{"formula": "gas-phase abstraction Rh(MeCp)(chd) + OH → Rh(cyclo[C(CH2)CHCHCHCH])(chd) + H2O", "case": "chd: 1,3-cyclohexadiene", "xc": "r²SCAN-D4//ωB97X-D3(BJ)", "remark": "the same calculation in ωB97M-V missed its lab check on transition metals' reaction enthalpies", "enthalpy change of the reaction at 298 K [kJ/mol]": -118.5}
{"formula": "La at an W site in a-W4N", "case": "site-averaged", "xc": "DFT-r2SCAN", "remark": "not checked against measurements; a learned potential made the glass", "formation energy of the substitutional atom, bulk La and W references [eV]": 2.84}